Simulation summary

Compound	Symmetry	Theory	Remark	ΔE_mix vs. P4/nmm AgCuSb and P4/nmm AgAuSb [meV per atom]
Ag4Cu3AuSb4	I-42m	TPSS	doubtful: it includes the strain energy of another functional's geometry	5.418